Simulation summary

[r2SCAN] Cr2N4TiV (Cm, no. 8) (remark: doubtful): electronic density of states near the Fermi level (within about 0.4 eV) = 0.246 states/eV per atom, largest single-site spin moment (m_max) = 2.454 Bohr magnetons
[PBEsol] TiAgZn2 (Fm-3m): theoretical band gap Eg = 0.0 eV
[OFR2] CrN6Nb3Ti2 (P3m1, no. 156), with the lattice vectors of Hf2Nb3CrN6: net magnetic moment μ = 0.2 μB per atom
[WC] CCr2Ga MAX phase, +3% [0001] uniaxial strain: electronic density of states near the Fermi level (within about 0.2 eV) = 0.850 states/eV per atom